Simulation summary

Q: What does PBE+D3(BJ) give for a 2D sheet of TaS2 (bilayer, parallel stacking, S above subsurface S)?
A: The WF is 5.09 eV.